HSEsol predicts that BaPtZn2Si (I4mm, No. 107) (lattice parameters set to BaPtZn2Ge values) has a D(E) averaged from about 0.2 eV below to about 0.2 eV above E_F of 0.340 states/eV per atom.

GGA-PBEsol predicts that MoV2TaC4 (R3m, No. 160) has a D(E) averaged from about 0.2 eV below to about 0.2 eV above E_F of 0.445 states/eV per atom, a Hill-averaged shear modulus G_H of 208.8 GPa, a Young's modulus (Voigt–Reuss–Hill average) of 517.3 GPa, an elastic tensor component C11 of 593.4 GPa, an elastic tensor component C12 of 166.4 GPa and an elastic tensor component C13 of 221.4 GPa.

GGA-PBEsol gives AlIn3N4 (P-43m) a formation energy of -0.32 eV per atom.

rVV10 gives HfTi2S6 (C2/m, No. 12) a highest Gamma-point phonon wavenumber of the calculated cell of 346.2 cm⁻¹.

HSE gives ordered Ga0.5Al0.25In0.25As0.75Sb0.25 (Cm, No. 8) (+2% biaxial strain in (100), no Poisson relaxation) a theoretical band gap of 0.67 eV.

LDA gives Sc2CoPt3Ag2 (Fmmm, No. 69) a D(E) averaged from about 0.4 eV below to about 0.4 eV above E_F of 0.583 states/eV per atom, a spin polarisation of the electronic states near the Fermi level of -56.54 % and a largest atomic spin magnetic moment of 0.712 μB.

r²SCAN predicts that Ta2Nb5 (I4/mmm) has a D(E) averaged from about 0.2 eV below to about 0.2 eV above E_F of 1.404 states/eV per atom.

GGA-PBEsol predicts that SnCGeSi5 (Pmm2, No. 25) (under +2.25% shear between [001] and [010]) (remark: without LO-TO splitting) has a maximum zone-center phonon frequency (no LO-TO splitting) of 669 cm⁻¹.

GGA-PBEsol gives YNbS4 (C2/c, No. 15) (remark: without LO-TO splitting) a maximum zone-center phonon frequency (no LO-TO splitting) of 427 cm⁻¹.

PBEsol+SOC gives CoPt4Zn (P4/mmm) a D(E) averaged from about 0.4 eV below to about 0.4 eV above E_F of 0.839 states/eV per atom, a largest atomic spin magnetic moment of 1.945 μB and a maximum absolute site-resolved orbital moment m_orb of 0.061 μB.

PET-OMAD-S (machine-learned potential) gives YPt3B (P4mm) an average volume per atom of 15.5 A^3/atom.

optB88-vdW gives RbCdYBr3Cl3 (P1, No. 1) (remark: doubtful: it relaxed to a cell whose proportions differ from the given one's by over 8%) a formation energy of -2.01 eV per atom.

GGA-PBEsol predicts that W3Ni2 (C2/m, No. 12) has an average distance from the W site to the atoms in its nearest-neighbour shell of 2.754 Å.

GGA-PBEsol predicts that BaCa5HfO8 (Immm, No. 71) (remark: doubtful) has an orientationally averaged effective hole mass (harmonic average) of 0.964 m₀.

PET-OMat-S (machine-learned potential) gives SrIn4AgPd2 (Immm) a Hill-averaged shear modulus G_H of 21.82 GPa, a Young's modulus (Voigt–Reuss–Hill average) of 58.39 GPa, a ν (Hill average) of 0.338, a longitudinal wave speed c_L in a polycrystal of 3.393 km/s, a v_t (polycrystal) of 1.677 km/s and a Debye temperature Θ_D from the average sound velocity of 196.5 K.

r2SCAN+D3(BJ) predicts that Ag2HgSiSeTe3 (Cm, No. 8) has a formation energy of -0.15 eV per atom.